Computed values

CsO$_{3}$RbSn$_{2}$ (R$\bar{3}$m, rhombohedral), -2.4% biaxial (10$\bar{1}$0) strain at constant perpendicular cell length; hybrid DFT (HSE06); calculated electronic band gap: 1.7 eV
Bi$_{4}$SSe$_{3}$Te$_{2}$ (R3m, rhombohedral); r²SCAN+D4; calculated electronic band gap: 0.9 eV
BiGaO$_{3}$ (Cm, monoclinic); hybrid DFT (HSE06); calculated electronic band gap: 3.4 eV
AsBaInO$_{6}$Sr (F$\bar{4}$3m, cubic); DFT (LDA); calculated electronic band gap: 0.5 eV